Computed values

Task: estimate the BLYP result for the (101) surface of PtAl4Ge (P4/mmm) (10.3 Å film).
Answer: density of states N(E) averaged over approximately EF ± 0.2 eV 0.197 states/eV per atom

Task: estimate the PBEsol result for the (10-10) surface plane of Zn2Au4LaMg (R-3m) (film 5.1 angstroms in thickness).
Answer: density of states N(E) averaged over approximately EF ± 0.2 eV 0.565 states/eV per atom

Task: estimate the r2SCAN result for the (100) surface plane of GaNi2La2 (P4/mbm) (film 10.8 angstroms in thickness).
Answer: density of states N(E) averaged over approximately EF ± 0.2 eV 0.838 states/eV per atom

Task: estimate the HSE06 result for the (110) surface plane of Mo3Nb (Fm-3m) (film 6.7 angstroms in thickness).
Answer: density of states N(E) averaged over approximately EF ± 0.2 eV 0.902 states/eV per atom